According to DFT (PBEsol), CoPdGe2 in P21 has a density of states within about 0.2 eV of the Fermi level of 0.505 states/eV per atom.
According to HSE06@PBE, tetragonal GeZrO₃ in P4mm has a theoretical smallest direct gap of 3.560 eV.
According to rigid-ion Morse (force field), orthorhombic TiSiO₄ in Pmma has a bulk modulus of 109 GPa.
According to SevenNet-0 (machine-learned potential), PtBiTe in P213 (+1% biaxial strain in the (001) plane, other dimensions held) has an energy relative to the unstrained cell of 2.723 meV/atom and a mean in-plane stress, positive in tension of 1.662 GPa.
At the DFT (PBE) level, orthorhombic NdCoB₂ in Pmn2₁ shows a volume of 13 Å³ per atom.
At the DFT-LDA level, AlF3 in Pm-3m (-3% biaxial strain in the (001) plane, other dimensions held) (remark: doubtful) shows a hole mass (harmonic mean over directions) of 2.056 m_e.
At the DFT (PBE) level, tetragonal RuNiGe₂ in P4/mmm (+3% isotropic strain within the (001) plane) shows a strain normal to the (001) plane of -3.197 %.
At the MACE-MPA-0 (machine-learned potential) level, monoclinic Cd₅ZnO₆ in Cm shows a volume of 15 Å³ per atom.